First-principles data

Task: estimate the r²SCAN-D4//PBE0-D3(BJ) result for the gas-phase reaction VEt4 → VHEt3 + C2H4 (remark: not checked against measurements).
Answer: reaction enthalpy at 298 K 141.6 kJ/mol

Task: estimate the PBE0-D3(BJ) result for the gas-phase reaction Ta(NtBu)(OtBu)3 → Ta(NtBu)(OH)(OtBu)2 + Me2C=CH2 (remark: not checked against measurements).
Answer: reaction enthalpy at 298 K 81.9 kJ/mol and reaction entropy at 298 K and 1 bar 203 J/(mol K)

Task: estimate the PW6B95-D3(BJ)//ωB97X-D3(BJ) result for the gas-phase ligand exchange Ru(EtCp)(dmpd) + AlH3 → RuH(EtCp) + AlH2(dmpd) (dmpd: 2,4-dimethylpentadienyl) (remark: not checked against measurements).
Answer: reaction enthalpy at 298 K 221.4 kJ/mol

Q: What does ωB97M-V//ωB97X-D3(BJ) give for the gas-phase formation of RhClF5 and SiH2ClF from RhF6 and SiH2Cl2 via ligand exchange (remark: not checked against measurements)?
A: The reaction enthalpy at 298 K is -97.3 kJ/mol, the Gibbs energy of reaction at 100 °C and 1 bar is -109.5 kJ/mol, the Gibbs energy of reaction at 200 °C and 1 bar is -112.6 kJ/mol, the Gibbs energy of reaction at 300 °C and 1 bar is -115.6 kJ/mol and the Gibbs energy of reaction at 400 °C and 1 bar is -118.6 kJ/mol.

Task: estimate the ωB97M(2)//PBE0-D3(BJ) result for the gas-phase reaction TaH5 + H2O → TaH4(OH) + H2 (remark: not checked against measurements).
Answer: reaction enthalpy at 298 K -201.9 kJ/mol

Task: estimate the PBE0-D3(BJ) result for the gas-phase reaction InMe2Cl + HF → InMeFCl + CH4 (remark: not checked against measurements).
Answer: reaction enthalpy at 298 K -76.3 kJ/mol and reaction entropy at 298 K and 1 bar 0 J/(mol K)

Task: estimate the PBE0-D3(BJ)//ωB97X-D3(BJ) result for the gas-phase formation of Sn(C2H5)Cl and Zn(C2H5)Cl from SnCl2 and Zn(C2H5)2 via ligand exchange (remark: not checked against measurements).
Answer: reaction enthalpy at 298 K -8.1 kJ/mol

Task: estimate the CCSD(T)//PBE0-D3(BJ) result for the gas-phase reaction ZrH4 + H2O → ZrH3(OH) + H2 (remark: not checked against measurements).
Answer: reaction enthalpy at 298 K -204.5 kJ/mol

Q: What does CCSD(T)//PBE0-D3(BJ) give for the gas-phase reaction NH3 → NH2 + H (remark: not checked against measurements)?
A: The reaction enthalpy at 298 K is 445.8 kJ/mol.

Task: estimate the r²SCAN-D4//ωB97X-D3(BJ) result for the gas-phase formation of Al(CH3)2I and SiH3I from AlH(CH3)2 and SiH2I2 via ligand exchange (remark: not checked against measurements).
Answer: reaction enthalpy at 298 K -85.4 kJ/mol

Q: What does ωB97M-V//PBE0-D3(BJ) give for the gas-phase reaction SnF4 + H2S → SnF3(SH) + HF (remark: not checked against measurements)?
A: The reaction enthalpy at 298 K is -26.6 kJ/mol, the Gibbs energy of reaction at 298 K and 1 bar is -32 kJ/mol, the Gibbs energy of reaction at 500 K and 1 bar is -34 kJ/mol and the Gibbs energy of reaction at 700 K and 1 bar is -37 kJ/mol.

Task: estimate the PBE0-D3(BJ) result for the gas-phase reaction P(OiPr)3 + NH3 → P(NH2)(OiPr)2 + iPrOH (remark: not checked against measurements).
Answer: reaction enthalpy at 298 K 38.7 kJ/mol and reaction entropy at 298 K and 1 bar 39 J/(mol K)

Q: What does ωB97M-V//ωB97X-D3(BJ) give for the gas-phase oxidative addition of Si2H6 to Co(CH2CHCH2)(CO)2 to form Co(CH2CHCH2)(SiH3)2(CO)2 (remark: this method missed its lab check on transition metals' reaction enthalpies; the bond is only partly broken in the product)?
A: The reaction enthalpy at 298 K is -67.6 kJ/mol, the Gibbs energy of reaction at 100 °C and 1 bar is 1.5 kJ/mol, the Gibbs energy of reaction at 200 °C and 1 bar is 20.0 kJ/mol, the Gibbs energy of reaction at 300 °C and 1 bar is 38.3 kJ/mol and the Gibbs energy of reaction at 400 °C and 1 bar is 56.5 kJ/mol.

Q: What does CCSD(T)//ωB97X-D3(BJ) give for the gas-phase oxidative addition Ir(MeCp) + NH3 → IrH(MeCp)(NH2) (remark: the same calculation in ωB97M-V missed its lab check on transition metals' reaction enthalpies; strong spin-orbit coupling is left out)?
A: The reaction enthalpy at 298 K is -315.6 kJ/mol.

Q: What does PBE0-D3(BJ) give for the gas-phase reaction ZnBr2 → ZnBr + Br?
A: The reaction enthalpy at 298 K is 366.6 kJ/mol and the reaction entropy at 298 K and 1 bar is 136 J/(mol K).

Task: estimate the optB88-vdW//PBE0-D3(BJ) result for the gas-phase reaction Al(N(CH3)2)2(EtCp) → Al(cyclo[C(CH2CH2)CHCHCHCH])(N(CH3)2) + HN(CH3)2 (remark: not checked against measurements).
Answer: reaction enthalpy at 298 K 138.0 kJ/mol